{"compound": "LiBaTlSb2", "space_group": "I-4m2, #119", "method": "r²SCAN", "density of states within about 0.2 eV of the Fermi level [states/eV per atom]": 0.166}
{"compound": "TiIr3", "space_group": "R-3m, #166", "method": "PBEsol+DMFT", "largest lasting moment of a d shell in the paramagnet [μB]": 0.043, "largest instantaneous moment of a d shell [μB]": 1.565, "mass enhancement of the quasiparticles": 1.015}
{"compound": "HfMoSi2C4", "space_group": "P3m1", "system": "+2% biaxial strain in the (0001) plane", "method": "HSE", "volume [Å³/atom]": 12.6}
{"compound": "Al2InGa2As5", "space_group": "Cm, #8", "system": "under biaxial strain of +1.2% in the (010) plane", "method": "r²SCAN", "lowest optical phonon at the zone centre (negative if imaginary) [cm⁻¹]": 57.47}
{"compound": "Al4SnSiSe2", "space_group": "I-4, #82", "method": "GGA-PBEsol", "hole mass (harmonic mean over directions) [m_e]": 0.473, "shear modulus (Hill average) [GPa]": 27.28, "Young's modulus (Hill average) [GPa]": 70.46, "highest zone-centre vibration of the computed cell [cm⁻¹]": 423.3, "energy of mixing from Al2SiSe and Al2SnSe in the I-42d structure [meV/atom]": 10.32, "Poisson's ratio (Hill average)": 0.291}
{"compound": "Na3TaSe4", "space_group": "I-42m, #121", "method": "GGA-PBEsol", "bulk modulus [GPa]": 20}
{"compound": "Zn3S2Te", "space_group": "I-4m2, #119", "system": "under uniaxial strain of -0.5% in the [001] direction", "method": "PET-OMat-S (machine-learned potential)", "energy relative to the unstrained cell [meV/atom]": 0.083, "uniaxial stress, positive in tension [GPa]": -0.224}
{"compound": "KHO", "space_group": "Cmc21, #36", "method": "DD-r2SCANH", "theoretical smallest direct gap [eV]": 8.251}